Calculated properties

r²SCAN gives Ti6PtGa [Pm-3, no. 200] a Weiss temperature θW of 3.3 K.

r²SCAN gives Cu6CrO8 [Pm-3] a Weiss temperature θW of -133 K.

r²SCAN predicts that YMn2BC [Cm, no. 8] has a Weiss temperature θW of -502 K.

r²SCAN predicts that Ti3VCo2 [P4/mmm, no. 123] has a Weiss temperature θW of -83 K.